According to r2SCAN+rVV10, a freestanding Hf₀.₅Zr₀.₅O₂ membrane with (010) faces and 6 cation layers, derived from the polar oIII polymorph (Pca2_1) (polar axis c, Hf and Zr in alternate planes, 2×1 cell, bare, doped with 1 Sr for Hf and 1 O vacancy per 53 Å² cell, dopants in the second cation layer) (remark: not checked against measurements) has a dopant solution energy (rocksalt SrO consumed, monoclinic HfO₂ formed) of 0.130 eV per Sr and a dopant-induced shift in the vacuum-level step ΔE_vac (dopant side minus far side) of -0.76 eV. According to r2SCAN on r2SCAN+rVV10 geometries, a free-standing (0001) film of hexagonal La₂O₃, space group P-3m1, 6 cation layers thick (orientation referred to a 3.9 × 3.9 × 6.1 Å cell, 2×2 in-plane repeat, clean slab, 2 Sr replacing La and 1 O vacancy per 53 Å² lateral cell, dopants in the central slab layers) (remark: not checked against measurements) has a solution energy (taking up rock-salt SrO and giving off hexagonal La2O3) of 0.635 eV per Sr and an absolute difference in vacuum-level step between the doped and undoped films of 0.21 eV. According to one-shot HSE06 on r2SCAN+rVV10 orbitals and geometries, a freestanding ZrO₂ membrane with (010) faces and 6 cation layers, derived from the polar oIII polymorph (Pca2_1) (c as the polar axis, adsorbate-free 2×1 supercell of area 54 Å² containing 1 Sr_Zr and 1 V_O, dopants in the first cation layer from the surface) (remark: not checked against measurements) has a dopant solution energy (rocksalt SrO consumed, monoclinic ZrO₂ formed) of -1.061 eV per Sr.